Calculated properties

crystal	space group	system	functional	remark	result
the aqueous cleavage of the Si-N bond of Si(NH2)2F-NHSiH3 (a cluster model of silicon nitride) by F⁻	-	6 further explicit waters, etchant at 1 mol/L, associative path	LC-ωPBE-D3(BJ)/SMD//B3LYP-D4	this method missed its lab check; probably overstates the barrier, as another protonated group would leave first; ωB97M-V's Si-N barriers are far below those from measured etch rates	effective activation Gibbs energy at 25 °C (maximum rise above the lowest preceding minimum, reactants included) 60.3 kJ mol⁻¹; log10 of the Eyring rate constant per bond (s⁻¹) at 25 °C and 1 M etchant 2.2
zinc blende Si0.5Ge0.5	F-43m, no. 216	interstitial P atom (P_i), ordered alloy, lowest-energy configuration along the migration path	DFT-PBEsol	a rival form or path lies close; not checked against measurements	lowest eigenvalue of the elastic dipole tensor in charge state -1, with the Fermi level at the VBM (positive for lattice expansion) 3.2 eV; middle principal elastic dipole moment at charge -1, Fermi level at VBM (sign convention: positive expands the crystal) 7.2 eV; highest principal component of the elastic dipole tensor, P_max (charge state -1, Fermi level at the valence band maximum, positive for expansion of the host) 14.3 eV
InGaZnO4 (amorphous, quench rate = 3 K/ps)	-	O atom (bonded to 3 In and 1 Ga; 2.52 Å from the defect) at an O vacancy holding one H (charge -1; as H on metal; the missing O was bonded to 2 In, 1 Ga and 1 Zn; nearest metals In at 1.3 Å, In at 2.1 Å, Ga at 2.3 Å, Zn at 2.7 Å and Ga at 3.4 Å)	LAK on r²SCAN geometries	such values missed their lab check; a learned potential made the glass; metals trap two of the electrons, and in HSE06 such forms are almost never as stable as charge +1	¹⁷O C_Q -3.00 MHz
the reaction Ru(acac)(CO)* → Ru(CO)* + acac* on Ru(10-15)	-	acac: acetylacetonate	r²SCAN+rVV10//rev-vdW-DF2	the same calculation in rev-vdW-DF2 missed its lab check; the barrier may be too low, as DFT didn't follow the whole path	energy barrier for the surface reaction from the adsorbed initial state 0.56 eV
polar orthorhombic ZrO2 whose cation sites are 3.12% La and 3.12% Gd, with 1.56% of the O sites vacant to compensate	-	cell relaxed to zero stress, single Zr30LaGdO63 SQS, all units switched together through Pbcm, oxygen penetrating the cation planes	DFT (r2SCAN)	not checked against measurements	ferroelectric switching barrier 132.7 meV per formula unit; ΔE between final and initial polarization states, E_final − E_initial, with dopants kept on their original sites -3.9 meV per formula unit; ½ΔP on switching, c-axis component 66.6 μC/cm²
aqueous [Bi(NH3)(OH)(H2O)4]²⁺	-	octahedral, singlet	ωB97M-V/SMD//B3LYP-D4 with 12 explicit outer waters	-	intrinsic atomic orbital charge summed over the explicit outer waters 0.37 e
clean C54-TiSi2(001)	-	MoO2Cl2 adsorbed on a full inhibitor layer of acetic acid (bound by AcOH → C2H3O2* + H*; 3.2 per nm²), less one molecule per cell,, 1.57 nm² of surface per supercell	r²SCAN+rVV10	the slab has a lower form	shortest distance from the molecule's Cl to the surface's Ti 2.39 Å; shortest distance from the molecule's Mo to the surface's Si 2.58 Å; shortest distance from the molecule's O to the surface's Ti 1.81 Å; height of the precursor's Mo relative to the undisturbed layer's topmost non-H atom -1.9 Å; net QTAIM (Bader) charge of the adsorbed species -1.29 e
hydroxylated monoclinic HfO2(-111) surface (2.3 terminal OH/nm², 2.3 bridging OH/nm²)	-	O atom (in C13H17HfO; bonded to C and Hf, and to Hf of the surface) of the adsorbed product of the step O-H* + Hf(MeCp)2Me(OMe) → O-Hf(MeCp)2(OMe)* + CH4, 0.76 nm⁻² coverage	HSE06 ΔSCF on r²SCAN+rVV10 geometries	not checked against measurements; the product may have lower forms	core-level O 1s binding-energy shift (relative to O bonded to C and Hf in gaseous Hf(MeCp)2Me(OMe)) 0.52 eV
fluorine-passivated Si(100)-2×1 surface with one fluorine atom on each dimer atom	-	etch step (*Si)2(*SiF)Si• + Br2(g) → (*Si)2(*SiF)SiBr + Br(g) (the dangling bond taking Br from Br2), simulation box with 1.18 nm² in-plane area	RPBE//r²SCAN+rVV10	not checked against measurements; other bonds change too; without the halogen atom's spin-orbit coupling	net energy change from isolated reactants to isolated products -1.03 eV; E(adsorbed products) − E(separated reactants) -2.12 eV
solid C9H27ClSi4 (SMILES C[Si](C)(C)[Si](Cl)([Si](C)(C)C)[Si](C)(C)C)	-	molecular crystal, space group Pa-3, 8 formula units per primitive cell	rev-vdW-DF2	this method missed its lab check on differences between like compounds; this functional's sublimation energies depend on the pseudopotentials	static-lattice sublimation energy 99.1 kJ mol⁻¹; Δ_subH at 298 K (approximated by static Δ_subE − 2RT) 94.1 kJ mol⁻¹; energy cost of breaking up the lattice into free molecules without geometry relaxation 104.6 kJ mol⁻¹; intramolecular energy change on going from the crystal conformation to the relaxed gas-phase conformation -5.5 kJ mol⁻¹
an isolated pair of neutral Te and Os atoms	-	lowest electronic state found, relative to the separate atoms	scalar-relativistic Hartree-Fock	not checked against measurements	E_int at R = 0.4 Å 8526.8 eV; E_int at R = 0.45 Å 5921.6 eV; E_int at R = 0.5 Å 4252.9 eV; E_int at R = 0.6 Å 2356.7 eV; E_int at R = 0.7 Å 1359.5 eV; E_int at R = 0.8 Å 807.8 eV
rock salt Al0.75Sc0.25N with Si on 12.5% of the cation sites and compensating vacancies on 4.17% of the cation sites	-	stress-free, one quasi-random Al28Sc12Si6N48 cell	DFT-PBEsol	not checked against measurements	unit-cell parameter a 4.159 Å
dehydrated a-SiO2 surface carrying free OH groups (1.4 per nm²) alongside strained, exposed Si atoms	-	C atom (bonded to 3 H and N; one of 2 alike) of intact adsorbed 1,3-dimethylimidazol-2-ylidene, 0.69 nm⁻² coverage	PBEsol ΔSCF on r²SCAN+rVV10 geometries	not checked against measurements; one small patch, and a learned potential made the glass; the surface is metastable, as it has a lower form	core-level C 1s binding-energy shift (relative to C bonded to 3 H and N in gaseous IMe) 0.50 eV
an isolated pair of neutral Be and Al atoms	-	lowest electronic state found, head-on collision, by centre-of-mass energy	scalar-relativistic Hartree-Fock	not checked against measurements	closest-approach distance at 1000 eV 0.2301 Å; closest-approach distance at 3000 eV 0.1224 Å
atomic hydrogen on the bare NiO(100) surface	-	adsorbate density 0.73 nm^-2	r²SCAN+rVV10	no Hubbard U	Bader charge on the adsorbate (net, positive for electron loss) -0.08 e; vacuum level shift upon adsorption 0.07 eV; unsigned net spin moment of the adsorbate by Hirshfeld population analysis 0.13 μ_B
the reaction O2* → 2 O* on Ir(111)	-	-	optB88-vdW//rev-vdW-DF2	the same calculation in rev-vdW-DF2 missed its lab check	energy barrier for the surface reaction from the adsorbed initial state 0.10 eV; apparent activation energy relative to the gas-phase reactant -1.51 eV